First-principles data

Crystal & Symmetry & Theory & Mass per unit volume [g cm⁻³] & E_compound − E_competing phases [meV/atom] & E_coh [eV/atom] \\
\hline
Na3Y(BO3)2 & P21/c & r2SCAN meta-GGA & 3.19 & 27 & 5.73 \\